## bare Si(001)-2×1, band of the wag of SiH2 bonded to two Si (mixed with the twist of SiH2 bonded to two Si; one mode per cell) at the reacting site after the step Si2H6(g) → Si2H5* + H* (at the two atoms of one dimer (bare Si and bare Si)), A<sub>cell</sub> = 2.4 nm²
rev-vdW-DF2 results
remark: not checked against measurements; the product may have lower forms
infrared band strength per cell for out-of-plane polarisation: 1.4 km/mol